First-principles data

At the r²SCAN+rVV10 level, the reaction N-H* + Si2Cl6 → N-SiCl3* + SiHCl3 (first ligand exchange; SiCl3 = trichlorosilyl) on (0001) surface of β-Si3N4 covered by 6.0 NH2 and 6.0 NH per nm² (A = 1.50 nm² per surface cell) shows a Si-N internuclear distance across the new bond in the optimized product structure of 1.66 Å.